Simulation summary

Crystal & Space group & Case & Functional & Volume [Å³/atom] \\
\hline
BNbRu$_{3}$ & Pm$\bar{3}$m, No. 221 & - & rev-vdW-DF2 & 13 \\
ordered AlAs$_{0.5}$Sb$_{0.5}$ & P$\bar{4}$m2, No. 115 & -2.4% biaxial strain parallel to (001) & DFT (PBEsol) & 25 \\